Simulation summary

1. the gas-phase reaction [Al(SiH3)3]2 → 2 Al(SiH3)3: ωB97M-V//PBE0-D3(BJ) (remark: not checked against measurements) Gibbs free energy of reaction at 298 K and 1 bar 56 kJ mol⁻¹, Gibbs free energy of reaction at 500 K and 1 bar 15 kJ mol⁻¹, Gibbs free energy of reaction at 700 K and 1 bar -24 kJ mol⁻¹
2. gas-phase reaction HfCl3(NHiPr) → HfCl3(NH2) + propene: ωB97M-V//PBE0-D3(BJ) (remark: not checked against measurements) Gibbs free energy of reaction at 298 K and 1 bar 18 kJ mol⁻¹, Gibbs free energy of reaction at 500 K and 1 bar -22 kJ mol⁻¹